First-principles data

ScInN2 (P-3m1) / LDA (remark: doubtful: it includes the strain energy of another functional's geometry) / formation energy -1.16 eV/atom